{"formula": "ordered Hf0.5Zr0.5GeO4", "sg": "C222, orthorhombic", "xc": "DFT-PBEsol", "atomic volume [Å3/atom]": 12.3}